amorphous InGaZnO4 of low density (5.53 g/cm³), H atom (neighbours Ga at 1.68 Å (which has 3 O), In at 1.92 Å (4 O); nearest O at 2.67 and 2.71 Å) at an O vacancy holding one H (charge 0; as H on metal; the missing O was bonded to 3 In and 1 Ga; nearest metals In at 1.9 Å, Zn at 2.1 Å, In at 2.3 Å, Ga at 3.0 Å and Ga at 3.5 Å) by LAK on r²SCAN geometries (remark: not checked against measurements; a learned potential made the glass; this form is never the stable one in HSE06) => isotropic ¹H hyperfine coupling 6.6 MHz, principal ¹H hyperfine value (smallest in size) 5.4 MHz, principal ¹H hyperfine value (middle in size) 5.7 MHz, principal ¹H hyperfine value (largest in size) 8.7 MHz